Computed values

crystal  system  method  remark  result
amorphous SiO2 with 4.1 OH per nm²  dimethylbis(methylcyclopentadienyl)hafnium adsorbed on a full inhibitor layer of acetic acid (bound by AcOH + OH* → C2H3O2* + H2O; 3.4 per nm²), 1.45 nm² cell, gas at 10 Pa  transition-state theory on r²SCAN+rVV10  not checked against measurements; one patch of a glass that a learned potential made; the slab has a lower form; with estimated vibrations  log10 θ_eq of the intact molecule at 250 °C, neglecting reactions -6.9
amorphous Si3N4 with 4.3 NH2 and 4.3 NH per nm²  MoO2Cl2 adsorbed on a full inhibitor layer of 1,2-ethanedithiol (bound by ethanedithiol + NH2* → C2H5S2* + NH3; 3.4 per nm²), less one molecule per cell,, 1.16 nm² cell, gas at 10 Pa  transition-state theory on r²SCAN+rVV10  not checked against measurements; one patch of a glass that a learned potential made; the reference layer relaxed to a lower form; the slab has a lower form; with estimated vibrations  log10 θ_eq of the intact molecule at 400 °C, neglecting reactions -8.5
bare (111) face of copper  HfCl4 adsorbed on a full inhibitor layer of 3-hexyne (bound by hexyne → C6H9* + ½ H2; 2.7 per nm²), cell footprint 1.48 nm², gas pressure set to 10 Pa  transition-state theory on rev-vdW-DF2//r²SCAN+rVV10  not checked against measurements; the inhibitors move aside, over an unknown barrier; with estimated vibrations  log10 θ_eq of the intact molecule at 250 °C, neglecting reactions -7.1
a-HfO2 with a surface OH coverage of 6.7 per nm²  HfCl4 adsorbed on a full inhibitor layer of (dimethylamino)trimethylsilane (bound by SiMe3(NMe2) + H* → SiC3H9* + C2H7N; 2.5 per nm²), less one molecule per cell,, cell footprint 1.19 nm², gas pressure set to 10 Pa  transition-state theory on rev-vdW-DF2//r²SCAN+rVV10  not checked against measurements; one patch of a glass that a learned potential made; with estimated vibrations  log10 θ_eq of the intact molecule at 250 °C, neglecting reactions 0.0
bare (110) face of molybdenum  bis(ethylbenzene)molybdenum adsorbed on a full inhibitor layer of 3-hexyne (bound by hexyne → C6H9* + ½ H2; 3.3 per nm²), less one molecule per cell,, cell footprint 1.54 nm², gas pressure set to 10 Pa  transition-state theory on optB88-vdW//r²SCAN+rVV10  not checked against measurements; a structure isn't fully relaxed; with estimated vibrations  log10 θ_eq of the intact molecule at 250 °C, neglecting reactions -5.3
bare (0001) face of ruthenium  isopropoxodimethylaluminium adsorbed on a full inhibitor layer of bis(dimethylamino)dimethylsilane (bound by SiMe2(NMe2)2 → SiC6H17N2* + ½ H2; 1.9 per nm²), cell footprint 1.57 nm², gas pressure set to 10 Pa  transition-state theory on r²SCAN+rVV10  not checked against measurements; with estimated vibrations  log10 θ_eq of the intact molecule at 250 °C, neglecting reactions -3.1
pristine TiN(100)  bis(tert-butylimido)bis(dimethylamido)molybdenum adsorbed on a full inhibitor layer of pyridine (bound by pyridine → C5H4N* + ½ H2; 4.5 per nm²), less one molecule per cell,, cell footprint 1.78 nm², gas pressure set to 10 Pa  transition-state theory on optB88-vdW//r²SCAN+rVV10  not checked against measurements; with estimated vibrations  log10 θ_eq of the intact molecule at 250 °C, neglecting reactions -7.3
a-Al2O3 with a surface OH coverage of 7.2 per nm²  Mo(CO)6 adsorbed on a full inhibitor layer of acetic acid (bound by AcOH + OH* → C2H3O2* + H2O; 5.4 per nm²), cell footprint 1.11 nm², gas pressure set to 10 Pa  transition-state theory on optB88-vdW//r²SCAN+rVV10  not checked against measurements; one patch of a glass that a learned potential made; the reference layer relaxed to a lower form; the slab has a lower form; with estimated vibrations  log10 θ_eq of the intact molecule at 250 °C, neglecting reactions -6.7
bare W(110)  bis(dimethylamino)dimethylsilane adsorbed, 1.13 nm² cell, gas at 10 Pa  transition-state theory on r²SCAN+rVV10  -  log10 θ_eq of the intact molecule at 250 °C, neglecting reactions 0.0
Si(100)-p(2×2) (bare surface, buckled dimers)  (tert-butyl)phosphine adsorbed, cell footprint 1.18 nm², gas pressure set to 10 Pa  transition-state theory on rev-vdW-DF2//r²SCAN+rVV10  this method missed its lab check on desorption  log10 θ_eq of the intact molecule at 250 °C, neglecting reactions 0.0
Cu2O(100) with 5.6 bridging OH/nm² (model of native copper oxide)  butanal adsorbed, cell footprint 1.43 nm², gas pressure set to 10 Pa  transition-state theory on HSE06-D3(BJ)//r²SCAN+rVV10  not checked against measurements  log10 θ_eq of the intact molecule at 250 °C, neglecting reactions -6.2